At the HSE06-D3(BJ) level, the band of the Si-O stretch of O bonded to Hf and Si (mixed with the Hf-O stretch of O bonded to Hf and Si; one mode per cell) at the reacting site after the step O-HfBr3* + H2S → O-HfBr2(SH)* + HBr (earlier: HfBr4 binds at O-H and loses Br as HBr) on α-cristobalite SiO2(101) surface with 4.9 single silanol groups per nm² (cell area 1.6 nm²) (remark: such values missed their lab check in r2SCAN+rVV10; the product may have lower forms) shows a harmonic wavenumber of 1036 cm-1.